DFT results

Compound; Space group; Case; Method; Result
NiFe; P-6m2; -; DFT-PBEsol; "directionally averaged resistivity–mean free path product 7.075 10⁻¹⁶ Ω m²; bulk resistivity × MFP, basal plane 6.501 10⁻¹⁶ Ω m²; ρ_0 × λ (∥ c) 8.592 10⁻¹⁶ Ω m²"
RuNiCo3; I4mm; on the lattice of RuNiAl3; DFT-PBE; "directionally averaged resistivity–mean free path product 10.66 10⁻¹⁶ Ω m²; bulk resistivity × MFP, basal plane 10.54 10⁻¹⁶ Ω m²; ρ_0 × λ (∥ c) 10.92 10⁻¹⁶ Ω m²"
TaRuCo2; P4/mmm; -; DFT-PBEsol; "directionally averaged resistivity–mean free path product 6.526 10⁻¹⁶ Ω m²; bulk resistivity × MFP, basal plane 7.042 10⁻¹⁶ Ω m²; ρ_0 × λ (∥ c) 5.691 10⁻¹⁶ Ω m²; Poisson's ratio from the Hill-averaged bulk and shear moduli 0.287; polycrystalline longitudinal sound velocity 5.956 km s⁻¹; aggregate shear-wave velocity V_S 3.255 km s⁻¹"
NiPtAgAl; P4mm; -; DFT-PBE; "directionally averaged resistivity–mean free path product 11.33 10⁻¹⁶ Ω m²; bulk resistivity × MFP, basal plane 10.86 10⁻¹⁶ Ω m²; ρ_0 × λ (∥ c) 12.41 10⁻¹⁶ Ω m²; Poisson's ratio from the Hill-averaged bulk and shear moduli 0.370"
NiMo; P4/mmm; -; DFT-PBE; "directionally averaged resistivity–mean free path product 5.541 10⁻¹⁶ Ω m²; bulk resistivity × MFP, basal plane 4.879 10⁻¹⁶ Ω m²; ρ_0 × λ (∥ c) 7.605 10⁻¹⁶ Ω m²; Poisson's ratio from the Hill-averaged bulk and shear moduli 0.330; polycrystalline longitudinal sound velocity 6.053 km s⁻¹; aggregate shear-wave velocity V_S 3.049 km s⁻¹"